O6Sc2Te in P321; HSE06, on the structure from r2SCANh, of the electrons alone, at long wavelengths; refractive index in HSE06: 1.943; birefringence in HSE06: 0.053
AlCdSbTe in Pca2_1; HSE06, on the structure from r2SCANh, of the electrons alone, at long wavelengths; refractive index in HSE06: 2.891; birefringence in HSE06: 0.032
S4SnZn2 in I-42m; HSE06, on the structure from r2SCANh, of the electrons alone, at long wavelengths; refractive index in HSE06: 2.304; birefringence in HSE06: 0.058
GaLuO4Zn in R3m; HSE06, on the structure from r2SCANh, of the electrons alone, at long wavelengths; refractive index in HSE06: 1.912; birefringence in HSE06: 0.016
stronalsite (Al4Na2O16Si4Sr); HSE06, on the structure from r2SCAN, of the electrons alone, at long wavelengths; refractive index in HSE06: 1.551; birefringence in HSE06: 0.008 [lab value: refractive index 1.574 (stronalsite, at 589 nm, greatest principal value)]
LiNb2O5 in P2_1/c; HSE06, on the structure from r2SCANh, of the electrons alone, at long wavelengths; refractive index in HSE06: 2.654; birefringence in HSE06: 0.766
FeO3Ti in P-1; HSE06, on the structure from r2SCAN+U, of the electrons alone, at long wavelengths; refractive index in HSE06: 2.296; birefringence in HSE06: 0.171 [lab value: FeO3Ti (ilmenite, R-3): refractive index 2.7 (at 589 nm, in the basal plane)]
O3W in P2_1/c; HSE06, on the structure from r2SCANh, of the electrons alone, at long wavelengths; refractive index in HSE06: 2.197; birefringence in HSE06: 0.240 [lab value: O3W (amorphous): refractive index 2.5 (film, at 500 nm, effective index, CVD at 200 C on Si(111), as-deposited, possibly off-stoichiometric, ellipsometry)]
BaO11Zr5 in P2_1/c; HSE06, on the structure from r2SCANh, of the electrons alone, at long wavelengths; refractive index in HSE06: 1.955; birefringence in HSE06: 0.042
MgNi4O8 in R-3m; HSE06, on the structure from r2SCAN+U, of the electrons alone, at long wavelengths; refractive index in HSE06: 2.570; birefringence in HSE06: 1.106
Mo2O6W in P4_2/mnm; HSE06, on the structure from r2SCANh, of the electrons alone, at long wavelengths; refractive index in HSE06: 2.950; birefringence in HSE06: 0.087
O6Sc3Y in Ia-3; HSE06, on the structure from r2SCANh, of the electrons alone, at long wavelengths; refractive index in HSE06: 1.963; birefringence in HSE06: 0.000
chalcopyrite CdSiAs2 in I-42d; HSE06, on the structure from r2SCANh, of the electrons alone, at long wavelengths; refractive index in HSE06: 3.253; birefringence in HSE06: 0.022
Zr3N4 in Pnma; HSE06, on the structure from r2SCAN+rVV10, of the electrons alone, at long wavelengths; refractive index in HSE06: 2.954; birefringence in HSE06: 0.131 [lab value: Zr3N4 (phase not stated): refractive index 3.2]
BrDyH2O2 in P2_1/m; HSE06, on the structure from r2SCANh, of the electrons alone, at long wavelengths; refractive index in HSE06: 1.868; birefringence in HSE06: 0.083
La4O4Se3 in Amm2; HSE06, on the structure from r2SCAN+rVV10, of the electrons alone, at long wavelengths; refractive index in HSE06: 2.585; birefringence in HSE06: 1.003